## single K atom on a freestanding h-BN monolayer with a tetravacancy made by removing one nitrogen atom and its three nearest neighbours, as adsorbed
r2SCAN+rVV10 results
net Bader charge of K: 0.88 e
Hirshfeld spin moment of K: 0.00 μB
net spin magnetization: 1 μB
minimum K–N separation: 2.75 angstrom
minimum K–B separation: 3.06 angstrom